First-principles data

tetragonal Mg-Mn-Pd-Pt compound MgMnPdPt (I4̄m2) was studied in DFT (r2SCAN), where its Mn 3d contribution to N(E_F) in states per eV per Mn atom equals 0.14, its Pd 4d contribution to N(E_F) in states per eV per Pd atom equals 0.094 and its Pt 5d contribution to N(E_F) in states per eV per Pt atom equals 0.084. tetragonal RhSb₂O₆ (P4₂/mnm) was studied in DFT (r2SCAN), where its Rh 4d contribution to N(E_F) in states per eV per Rh atom equals 0.54, its Sb 5s contribution to N(E_F) in states per eV per Sb atom equals 0.23, its Sb 5p contribution to N(E_F) in states per eV per Sb atom equals 0.042 and its O 2p contribution to N(E_F) in states per eV per O atom equals 0.096. Within DFT (r2SCAN), CaLa4Y4 (P-1) is found to have a Ca 3d contribution to N(E_F) in states per eV per Ca atom of 0.44, a La 5d contribution to N(E_F) in states per eV per La atom of 0.84, a La 4f contribution to N(E_F) in states per eV per La atom of 0.085 and an Y 4d contribution to N(E_F) in states per eV per Y atom of 0.90. tetragonal Y-V-Ni compound Y₂VNi₉ (P4/mmm) was studied in DFT (r2SCAN), where its Y 4d contribution to N(E_F) in states per eV per Y atom equals 0.079, its V 3d contribution to N(E_F) in states per eV per V atom equals 0.30 and its Ni 3d contribution to N(E_F) in states per eV per Ni atom equals 0.33.